Computed values

| Formula | System | Theory | Remark | Result |
|---|---|---|---|---|
| otherwise hydrogen-terminated silicon (001)-(2×1) with one germanium atom just below the adsorption site | reaction SiHCl3(g) → SiHCl2* + Cl* (dissociative adsorption) at the two atoms of one dimer (bare Si and bare Si), in-plane supercell area 2.36 nm² | transition-state theory on HSE06-D3(BJ)//r2SCAN+rVV10 | r2SCAN+rVV10 missed its lab check on barriers | log10 of the rate constant of crossing the barrier in s⁻¹ (from the adsorbed state, 800 °C) 11.2; log10 of the rate constant of crossing the barrier in s⁻¹ (from the adsorbed state, 1000 °C) 11.3 |
| α-cristobalite SiO2(101) terminated by 4.9 non-geminal single silanol groups per nm² | reaction O-Hf(NEtMe)3* → O-Hf(NEtMe)(NMeCHMe)* + HNEtMe (hydrogen transfer between ligands; following O-H* + Hf(NEtMe)4 → O-Hf(NEtMe)3* + HNEtMe; the grafted Hf is bonded to one O and one OH of the surface), in-plane supercell area 1.63 nm² | transition-state theory on r2SCAN+rVV10 | not checked against measurements; the products lie above the transition state | log10 of the rate constant of crossing the barrier in s⁻¹ (100 °C) -4.6; log10 of the rate constant of crossing the barrier in s⁻¹ (200 °C) -0.9; log10 of the rate constant of crossing the barrier in s⁻¹ (300 °C) 1.6; log10 of the rate constant of crossing the barrier in s⁻¹ (400 °C) 3.3 |
| AlN(10-10) with NH2 on every surface Al and H on every surface N, one per atom | reaction N-H* + AlCl3 → N-AlCl2* + HCl (first ligand exchange), in-plane supercell area 0.93 nm² | transition-state theory on HSE06-D3(BJ)//r2SCAN+rVV10 | r2SCAN+rVV10 missed its lab check on barriers; the products lie above the transition state | log10 of the rate constant of crossing the barrier in s⁻¹ (from the adsorbed state, 100 °C) 4.3; log10 of the rate constant of crossing the barrier in s⁻¹ (from the adsorbed state, 200 °C) 6.1; log10 of the rate constant of crossing the barrier in s⁻¹ (from the adsorbed state, 300 °C) 7.3; log10 of the rate constant of crossing the barrier in s⁻¹ (from the adsorbed state, 400 °C) 8.2 |
| amorphous InGaZnO4 with 6.9 OH per nm² | reaction O-H* + O-AlMe2* → (O)2AlMe* + CH4 (later ligand exchange; following O-H* + AlMe3 → O-AlMe2* + CH4; the grafted Al is bonded to one O and one OH of the surface), 1.16 nm² cell | transition-state theory on rev-vdW-DF2//r2SCAN+rVV10 | r2SCAN+rVV10 missed its lab check on barriers; one patch of a glass that a learned potential made | log10 of the rate constant of crossing the barrier in s⁻¹ (100 °C) 0.9; log10 of the rate constant of crossing the barrier in s⁻¹ (200 °C) 3.1; log10 of the rate constant of crossing the barrier in s⁻¹ (300 °C) 4.6; log10 of the rate constant of crossing the barrier in s⁻¹ (400 °C) 5.6 |